## a free-standing (-111) film of 6 cation layers cut from monoclinic (P21/c) Hf0.5Zr0.5O2, Hf and Zr in alternate planes, with 2 H2O taken up on each face, doped with 1 Si for Hf per 44 Å² cell, dopants in the outermost cation layer at the face with the higher vacuum level before doping
one-shot HSE06 on r2SCAN+rVV10 orbitals and geometries results
remark: the same calculation in r2SCAN+rVV10 missed its lab check; includes a lasting rearrangement of the host
ΔE_seg of Si from the film centre (favourable if < 0): -1.195 eV per Si